- zirconium niobium carbide Zr₂NbC₂ in C2/c: r²SCAN formation energy -0.8 eV/atom
- H₃OI in R3m: r2SCAN+D3(BJ) formation energy -0.8 eV/atom